Calculated properties

VTiO₄ (P2₁/m), -4.5% biaxial strain in the (100) plane; PBE; largest local spin magnetic moment μ_spin 0.935 μ_B
PtIrGe₂ (Pmc2₁), -3.6% biaxial strain in the (010) plane; PBE; DOS within ~0.2 eV of EF 0.160 states/eV per atom; strain-induced change in total energy 39.98 meV/atom; avg. in-plane stress (+ = tension) -11.12 GPa